{"formula": "hexagonal ZnO (P63mc) in which H substitutes for 2.08% of the O (dopant concentration 8.8×10²⁰ cm⁻³)", "case": "periodic array of neutral dopants, at the undoped r2SCAN lattice, site symmetry 3m, no spin-orbit coupling", "xc": "HSE06 on r2SCAN geometries", "remark": "this method missed its lab check; another form is close in energy, and other methods may prefer it", "computed shift in bandgap energy from the undoped to the doped crystal (host-like band edges) [eV]": 0.081}
{"formula": "SiBr(CH3)3(ads) → Si(CH3)3(ads) + Br(ads) on the W(110) surface", "xc": "r2SCAN+rVV10//rev-vdW-DF2", "remark": "not checked against measurements", "ΔE of reaction with adsorbates at infinite separation [eV]": -1.99}
{"formula": "β-silicon nitride", "case": "interstitial Fe (Fe_i), net spin 2 μB at charge 0 and 3 μB at charge -1, in a metastable form at charge 0", "xc": "DD-r2SCAN", "remark": "a lower electronic state was found", "transition level ε(0/-1) measured from the VBM [eV]": 3.27, "transition level ε(0/-1) measured down from the CBM [eV]": 3.68}
{"formula": "cubic Sc2O3", "sg": "Ia-3", "case": "N on O's site, in its lowest form at each charge", "xc": "r²SCAN", "remark": "not checked against measurements", "relaxation volume (charge state -1, electron reservoir at the VBM) [Å3]": 3.2, "ΔV_rel (q = -1, E_F = E_C) [Å3]": 1.8, "biaxial strain coefficient of the defect formation energy ((001) plane, tensile positive), lowest value over all orientations, charge state -1, Fermi energy at the valence-band edge [meV/%]": -44, "max. slope of formation energy vs. (001) biaxial tensile strain across orientational variants of the defect, q = -1, E_F = VBM [meV/%]": -35, "rate of change of the formation energy with uniaxial-stress tensile strain along [110], q = -1, Fermi energy at the valence band edge, lowest value over orientations [meV/%]": -24, "formation energy change per unit tensile strain under [110] uniaxial stress, highest value over orientations, q = -1, E_F at the valence band maximum [meV/%]": -7}
{"formula": "zinc blende ZnSe", "sg": "F-43m", "case": "Na at the Zn position (Na_Zn)", "xc": "r²SCAN", "net atomic charge of Na from Bader analysis, defect charge state -1 [e]": 0.81}
{"formula": "adsorbate-free Ru(0001) against model SiOCH (methylated a-SiO2, 2.8 Si-bound CH3 and 1.4 OH per square nanometre)", "case": "initial uptake of tricarbonyl(1,3-cyclohexadiene)ruthenium after the inhibitor acetylacetone (enol) (100 Pa; a layer with a one-molecule gap in each cell wherever it stays), precursor at 10 Pa", "xc": "transition-state theory on r2SCAN+rVV10 (no better than guessing on published processes)", "remark": "this method missed its lab check on sticking probabilities; first steps on ideal surfaces, not a film's selectivity; one patch of a glass that a learned potential made; the limits are for a further step that takes 1 s or no time; the slab may have a lower form; this approach missed its lab check on selectivity; uptake on Ru(0001) may be too high", "lower bound on log10 of the ratio of uptake rates, Ru(0001) to SiOCH, at 150 °C": 14.6, "lower bound on log10 of the ratio of uptake rates, Ru(0001) to SiOCH, at 250 °C": 13.1, "lower bound on log10 of the ratio of uptake rates, Ru(0001) to SiOCH, at 350 °C": 12.0, "maximum log10 ratio of uptake rates, Ru(0001) over SiOCH, at 150 °C (upper bound)": 15.6, "maximum log10 ratio of uptake rates, Ru(0001) over SiOCH, at 250 °C (upper bound)": 15.1, "maximum log10 ratio of uptake rates, Ru(0001) over SiOCH, at 350 °C (upper bound)": 13.5}
{"formula": "amorphous SiBCN with 8% H (modelled as Si28B24N54C8H10)", "case": "one Ne atom, at one cell's bottleneck, in a ring of 7 Si, 2 B and 9 N atoms, centred 1.73 Å from the nearest atom of the undisturbed glass, closest contact Ne to H 1.84 Å", "xc": "r2SCAN+rVV10", "remark": "not checked against measurements; the glass is a bond-switching model; the top is approximate, as no saddle converged", "E_a for permeation (highest transition state on the easiest route through the glass vs. the free gas) [eV]": 0.10, "diffusion barrier (highest point on the lowest-barrier path through the glass, relative to the lowest-energy site) [eV]": 0.27, "zero-point energy correction to the permeation barrier [eV]": 0.02}
{"formula": "SiH2 adsorbed at the bare (110) facet of RuAl", "case": "coverage 1.00 per nm², reacted: split into SiH (on Ru) and H (on Ru), 1 Si-H bond opened", "xc": "vdW-DF2", "remark": "the same calculation in r2SCAN+rVV10 missed its lab check; other products may be lower", "reactive adsorption energy relative to the gas-phase molecule (negative = exothermic) [eV]": -3.42}
{"formula": "Cu (copper)", "sg": "Fm-3m", "case": "In solute atom at the (100) surface, unreconstructed, with the step along [011], on the vicinal (9 -1 1) surface with terraces 11.4 Å wide, one In per 7.6 Å of step, with In as an adatom on the terrace", "xc": "GGA-PBEsol", "perpendicular distance d_⊥ above the bulk-terminated terrace [Å]": 1.97, "minimum In-Cu distance [Å]": 2.68}
{"formula": "dissociative electron capture by Ga(OH)3 in the gas phase giving Ga(OH)2 + OH⁻", "xc": "PBE0-D3(BJ)//ωB97X-D3(BJ)", "remark": "not checked against measurements", "thermochemical threshold at 0 K [eV]": 2.59}
{"formula": "amorphous multicomponent oxide with In, Ga and Zn cations in a mole ratio of 2:3:1", "case": "O atom (bonded to 1 In and 2 Ga; 3.00 Å from the defect) at an O vacancy (charge +2; the missing O was bonded to 1 In, 1 Ga and 1 Zn; nearest metals In at 2.8 Å, Zn at 2.9 Å, Ga at 3.1 Å, In at 3.3 Å and Ga at 3.5 Å)", "xc": "LAK on r2SCAN geometries", "remark": "such values missed their lab check; a learned potential made the glass; includes a lasting rearrangement of the glass", "¹⁷O NMR quadrupolar coupling parameter C_Q [MHz]": 6.05}
{"formula": "initially unpassivated, dimerized silicon (100) in the buckled p(2×2) structure, after adsorbing 13.5 bromine atoms per nm²", "case": "removal of one surface atom as SiBr3(g), 1.18 nm² cell", "xc": "r2SCAN+rVV10", "remark": "not checked against measurements; a rebuilt layer, which a real surface needn't reach; an upper bound", "ΔE_removal at the most favorable site found, with any ligands drawn from the surface [eV]": 2.48}
{"formula": "the gas-phase dissociative electron attachment e⁻ + ZrHF → ZrH⁻ + F", "xc": "B2GP-PLYP-D3(BJ)//ωB97X-D3(BJ)", "remark": "not checked against measurements; spin-contaminated", "thermochemical threshold at 0 K [eV]": 6.13}
{"formula": "an isolated pair of neutral Fe and Ag atoms", "case": "lowest electronic state found, spin-unrestricted", "xc": "scalar-relativistic r2SCAN", "net number of unpaired electrons at 0.35 Å": 1, "net number of unpaired electrons at 0.4 Å": 1, "net number of unpaired electrons at 0.45 Å": 1, "net number of unpaired electrons at 0.5 Å": 3, "net number of unpaired electrons at 0.6 Å": 3, "net number of unpaired electrons at 0.7 Å": 3}
{"formula": "Lu-doped, O-deficient tetragonal Hf0.5Zr0.5O2 (P42/nmc) with Lu on 18.8% of cation sites and compensating vacancies on 4.69% of O sites", "case": "stress-free, one quasi-random Hf13Zr13Lu6O61 cell", "xc": "GGA-PBEsol", "remark": "the same calculation in r2SCAN+rVV10 missed its lab check; the polar phase is strongly distorted; nearer to cubic than to tetragonal", "energy relative to the polar orthorhombic Pca2_1 phase [meV per formula unit]": -44.1}
{"formula": "gas-phase dissociative ionization e⁻ + Ru(allyl)Br(CO) → Ru(allyl)(CO)⁺ + Br + 2 e⁻", "xc": "PBE0-D3(BJ)//ωB97X-D3(BJ)", "remark": "not checked against measurements", "thermochemical threshold at 0 K [eV]": 10.49}
{"formula": "polar o-HfO2 (Pca21) with 12.5% Y on the cation sublattice, 3.12% compensating vacancies on the O sublattice and sequential dopant filling of neighboring cation planes normal to the a axis", "case": "stress-free, Hf28Y4O62 cell, single domain, axis 1 the long one and 3 along the polarization as counted from fluorite", "xc": "r²SCAN", "remark": "not checked against measurements", "stiffness tensor element c11 [GPa]": 362, "stiffness tensor element c22 [GPa]": 392, "stiffness tensor element c33 [GPa]": 388, "stiffness tensor element c23 [GPa]": 130, "stiffness tensor element c13 [GPa]": 114, "stiffness tensor element c12 [GPa]": 145}
{"formula": "6L MoS2 (AbA/BcB/CaC/AbA/BcB/CaC)", "case": "sites lettered from the bottom, anions in capitals", "xc": "rev-vdW-DF2", "remark": "not checked against measurements", "distance between neighboring atomic planes at the interface of layers 1 and 2 from the bottom [Å]": 3.016, "distance between neighboring atomic planes at the interface of layers 2 and 3 from the bottom [Å]": 3.015, "distance between neighboring atomic planes at the interface of layers 3 and 4 from the bottom [Å]": 3.015, "distance between neighboring atomic planes at the interface of layers 4 and 5 from the bottom [Å]": 3.015, "distance between neighboring atomic planes at the interface of layers 5 and 6 from the bottom [Å]": 3.016}
{"formula": "a-HfO2 with Ru(0001) top and bottom electrodes", "case": "Ru atom (bonded to 9 Ru at 2.56 to 2.78 Å; in the electrode's outer plane) in a stack", "xc": "PBEsol ΔSCF on r2SCAN geometries", "remark": "atoms' shifts narrowly missed their lab check; one small model of the interface; the stack has a lower, rebuilt form", "Ru 3d XPS binding energy difference (solid vs. Fermi level minus gas-phase RuO4 vs. vacuum level) [eV]": -14.97, "shift in Ru 3d binding energy from its average over the electrode's interior ruthenium atoms [eV]": -0.39, "Ru 3d BE shift due to initial-state effects, relative to the average BE inside the electrode [eV]": -0.28, "core-hole screening contribution to the Ru 3d binding energy shift from the average line position inside the electrode [eV]": -0.11}
{"formula": "gas-phase reaction HfCl3(NMe2) → HfCl3 + NMe2", "xc": "PBE0-D3(BJ)", "interatomic distance from hafnium to the nitrogen atom of the leaving ligand in the reactant [Å]": 1.970, "total WMBO to the leaving ligand": 1.11, "relaxed force constant of the dissociating bond [N/m]": 378, "net charge on the dissociating ligand in the undissociated reactant from Bader analysis [e]": -0.48, "bond snapping energy (electronic, unrelaxed fragments) [kJ/mol]": 425}
{"formula": "gas-phase reaction B(OMe)3 + NH3 → B(NH2)(OMe)2 + MeOH", "xc": "transition-state theory on ωB97M(2)//PBE0-D3(BJ)", "remark": "not checked against measurements; the barrier from the reactants' complex may be much higher", "log10 of the pseudo-first-order rate constant in s⁻¹ at 100 Pa of co-reactant and 200 °C": -9.6, "log10 of the pseudo-first-order rate constant in s⁻¹ at 100 Pa of co-reactant and 300 °C": -7.5, "log10 of the pseudo-first-order rate constant in s⁻¹ at 100 Pa of co-reactant and 400 °C": -6.0}
{"formula": "Ge4Se3S", "sg": "P-1", "case": "interstitial C, an ordered alloy", "xc": "r2SCAN+rVV10 with HSE06 band edges", "remark": "a lower state may be missing; a charge may not be stable; unreliable, as a larger cell changes the relaxation energy greatly", "relaxation energy E_rel (electron capture, initial charge -1) [eV]": 0.24, "mean energy of the phonons coupled to electron capture by a center of charge -1 [meV]": 44}
{"formula": "NO adlayer on the Ru(10-11) surface", "case": "0.93 nm² cell", "xc": "optB88-vdW//rev-vdW-DF2", "remark": "a forced packing, past saturation", "average adsorption energy per adsorbate at a coverage of 16.2 nm⁻² (negative if bound) [eV]": -2.03}
{"formula": "clean AlN(10-10) surface", "case": "surface Al atom (bonded to 3 N, and to N of the adsorbate; level with the adsorbate-free surface's top heavy atom; one of 2 alike) beside intact adsorbed SiH(NMe2)3, coverage 1.08 per nm²", "xc": "r2SCAN ΔSCF on r2SCAN+rVV10 geometries", "remark": "its lab check passed, but had no case like this; its calibration, in a metal, may not carry over; at best metastable, as a reacted form is lower", "Al 2p3/2 binding energy (referenced to the vacuum level of the adsorbate-free surface, calibrated to one measured line) [eV]": 77.96}